Within PBEsol on HSE06 geometries, a Pd_Hf center in monoclinic HfO₂ (#14) (charge -3, spin 1/2, about C1 symmetry, nucleus: O with 2 Hf at 1.94 to 2.05 Å and 1 Pd at 2.09 Å, 2.09 Å from the atom with the most spin) is found to have an a_iso(¹⁷O) of -43.6 MHz, a uniaxial hyperfine constant b of the oxygen-17 nucleus (A∥ = a + 2b) of -7.93 MHz, a quadrupolar coupling constant χ of oxygen-17 of -2.01 MHz and a ∫(ρ↑ − ρ↓) dV over the atom's Voronoi cell of 0.053 electrons.
Within PBEsol on HSE06 geometries, the V_O–V_O complex in θ-Al₂O₃ (charge -1, spin 1/2, on the O site with 3 Al at a mean 1.83 Å and the O site with 3 Al at a mean 1.79 Å, about C1 symmetry, nucleus: O with 4 Al at 1.79 to 2.07 Å, 2.07 Å from the atom with the most spin) is found to have an a_iso(¹⁷O) of -24.8 MHz, a uniaxial hyperfine constant b of the oxygen-17 nucleus (A∥ = a + 2b) of -4.29 MHz, a quadrupolar coupling constant χ of oxygen-17 of -1.56 MHz and a ∫(ρ↑ − ρ↓) dV over the atom's Voronoi cell of 0.031 electrons.